Simulation summary

PBEsol on HSE06 geometries run on Si, Sb–Si defect pair (Sb_{Si}–Si_{i}), charge 0, spin 1/2, about Cs symmetry, nucleus: Si with 4 Si at 2.33 to 2.40 Å, 3.21 Å from the atom with the most spin, mean of 2 alike (remark: the isotropic part lacks core polarization) finished: isotropic part of the ²⁹Si hyperfine tensor = -19.5 MHz, anisotropic HF interaction constant b for ²⁹Si (defined by A∥ = a + 2b) = -0.95 MHz
r2SCAN on HSE06 geometries run on beta-Si3N4 in #176, P substitutional on Si, charge 0, spin 1/2, about C1 symmetry, nucleus: Si with 4 N at 1.72 to 1.74 Å, 3.13 Å from the atom with the most spin (remark: this charge is never the stable one; the isotropic part lacks core polarization) finished: isotropic part of the ²⁹Si hyperfine tensor = -100 MHz, anisotropic HF interaction constant b for ²⁹Si (defined by A∥ = a + 2b) = -5.39 MHz
DD-PBE0 on HSE06 geometries run on zincblende SiGe, vacancy–H defect pair (V_{Si}–H_{i}), an ordered alloy, charge 0, spin 1/2, about Cs symmetry, nucleus: Si with 4 Ge at 2.40 Å, 6.05 Å from the atom with the most spin (remark: the isotropic part lacks core polarization) finished: isotropic part of the ²⁹Si hyperfine tensor = -11.9 MHz, anisotropic HF interaction constant b for ²⁹Si (defined by A∥ = a + 2b) = -2.06 MHz
r2SCAN on HSE06 geometries run on 4H-SiC in P63mc, O on C's site, 4H polytype, charge +1, spin 1/2, on the hexagonal site of C, about Cs symmetry, nucleus: Si with 4 C at 1.87 to 1.89 Å, 2.89 Å from the atom with the most spin, mean of 2 alike (remark: the isotropic part lacks core polarization) finished: isotropic part of the ²⁹Si hyperfine tensor = -40.5 MHz, anisotropic HF interaction constant b for ²⁹Si (defined by A∥ = a + 2b) = -2.21 MHz
r2SCAN on HSE06 geometries run on quartz (SiO2) in #154, C substitutional on O, charge 0, spin 1, about C1 symmetry, nucleus: Si with 3 O at 1.61 to 1.62 Å and 1 C at 1.79 Å, 1.79 Å from the atom with the most spin, the lower in isotropic coupling's size of 2 such (remark: the isotropic part lacks core polarization) finished: isotropic part of the ²⁹Si hyperfine tensor = 33.3 MHz, anisotropic HF interaction constant b for ²⁹Si (defined by A∥ = a + 2b) = 1.88 MHz